Computed values

formula	theory	remark	tungsten-carbon distance in the activated complex (bond being broken) [Å]	q_Bader(ads) at the TS [e]	ΔZPE‡ (forward) [eV]
the reaction W(CH3)2(CH)* → W(CH3)2* + CH* on W(110)	rev-vdW-DF2	the saddle has no imaginary mode on a rigid slab; the barrier may be too low, as DFT didn't follow the whole path	3.43	-1.27	0.00